DFT (LDA) gives hexagonal Nb₆FeBi₂ [P6̄2m] a density of states within about 0.2 eV of the Fermi energy of 0.814 states/eV per atom.
DFT (r2SCAN) gives tetragonal BaCu₂P₂ [I4/mmm] ((100)-plane biaxial strain: +3.6%) a density of states within about 0.2 eV of the Fermi energy of 0.521 states/eV per atom and an average in-plane normal stress (+ tensile, − compressive) of 4.911 GPa.
r2SCAN-L gives monoclinic Sn₇Si [Cm] a density of states within about 0.2 eV of the Fermi energy of 0.046 states/eV per atom.
DFT (r2SCAN) predicts that rhombohedral Y₄Ag₂ZnGa [R3̄m] (shear strain of +2.25% between the [11̄00] and [112̄0] directions) has a density of states within about 0.2 eV of the Fermi energy of 0.643 states/eV per atom, an elastic strain energy of 1.227 meV/atom and a shear stress component of 0.752 GPa.
hybrid DFT (HSE06) predicts that rhombohedral Sc₄CoPd₂Zn [R3̄m] has a density of states within about 0.2 eV of the Fermi energy of 0.444 states/eV per atom, a Hill shear modulus of 48.70 GPa, a Hill Young's modulus EH of 126.7 GPa, a c11 of 170.7 GPa, a c12 of 81.54 GPa and a c13 of 73.53 GPa.
DFT (LDA) gives rhombohedral Sc₅SeTe₄ [R3̄m] a density of states within about 0.2 eV of the Fermi energy of 0.670 states/eV per atom.
DFT (LDA) predicts that In7Te [Fm-3m] (-1.5% uniaxial strain along [110]) (remark: doubtful: the k-mesh, or the interpolation on it, may be too coarse) has a density of states within about 0.2 eV of the Fermi energy of 0.377 states/eV per atom.
DFT (PBEsol) gives cubic Y₃Tl [Pm3̄m] ((111)-plane biaxial strain: +0.75%) a density of states within about 0.2 eV of the Fermi energy of 1.434 states/eV per atom, an avg. Fermi velocity vF of 2.367 10⁵ m/s, an elastic strain energy of 1.071 meV/atom and an average in-plane normal stress (+ tensile, − compressive) of 0.759 GPa.